DFT results

According to r2SCAN+rVV10, an individual Rh adatom on the (2×1) reconstruction of Si(100) with all dimer atoms singly Cl-terminated (remark: the adatom is metastable, as it's lower once it enters or rearranges the surface; it lies within the top layers, so is no ordinary adatom) has a distance to the nearest Si atom (at its lowest site) of 2.35 Å, a height above the clean surface's outermost atom (at its lowest site) of -3.28 Å, a Bader charge (at its lowest site) of -0.50 e and a magnitude of its Hirshfeld spin moment (at its lowest site) of 0.45 μB.